Within PBE+U, GdAu₂ZnAl in Cmme is found to have a unit-cell parameter a of 6.147 Å, a lattice constant b of 6.175 Å and a lattice parameter c of 10.63 Å.
Within PBEsol, YPdMn in Pmma (remark: not the ground state; doubtful) is found to have a density of 7.495 g/cm^3, a ⟨dNN⟩ of 2.458 Å, a unit-cell parameter a of 3.900 Å, a lattice constant b of 3.932 Å, a lattice parameter c of 7.233 Å and an average distance from the Pd site to its 3 nearest neighbors of 2.551 Å.
VF3 in C2/m was studied in LDA, where its E_f equals -2.91 eV atom⁻¹. Experiment gives VF3 (R-3c) a formation enthalpy of -1297 kJ/mol (298.15 K).
Within evGW@r²SCAN, MgLiCuSnSTe₃ in P1 is found to have a computed electronic band gap of 1.55 eV.
Zr₂NiGa in P4/mmm was studied in PBEsol, where its E_f equals -0.46 eV atom⁻¹.
NiS₂ in P-3m1 was studied in PBEsol, where its DOS within ~0.2 eV of EF equals 0.443 states/eV per atom and its mean magnitude of the group velocity on the Fermi surface equals 4.230 10⁵ m/s.
Within HSE06+BSE, AgGaSe₂O₈ in C2/m is found to have a binding energy of the lowest zero-momentum exciton of 0.738 eV and a refractive index n at 589 nm with electron-hole interaction of 1.855.
Ga₂AlP₃ in Cm (at a pressure of 1 GPa) was studied in WC (remark: doubtful), where its conduction-band effective mass equals 0.28 m_e.